Computed values

At the r²SCAN level, tetragonal Y-Co-In compound YCoIn5 (P4/mmm) shows a V/N of 22.0 Å³/atom.